DFT results

compound, theory, remark, result
Zr(10-10)/LaBO3(101), r2SCAN+rVV10 with HSE06 band edges, this method failed a lab check: a barrier's change between two metals on one substrate, E_c − E_F at the interface 1.75 eV; E_F − E_v at the interface 4.99 eV
tetragonal GeO2(110) on top of CuGaSe2(101), r2SCAN+rVV10 with HSE06 band edges, -, VBO (GeO2 relative to CuGaSe2) -3.27 eV; CBO (GeO2 relative to CuGaSe2) -0.887 eV
Ag(100) on top of KTaO3(100), r2SCAN+rVV10, this method failed a lab check: work of separation, work of separation per unit area 0.386 J/m2
LuRh2(110)/MgO(100), r2SCAN+rVV10 with HSE06 band edges, this method failed a lab check: a barrier's change between two metals on one substrate, E_c − E_F at the interface 2.25 eV; E_F − E_v at the interface 4.44 eV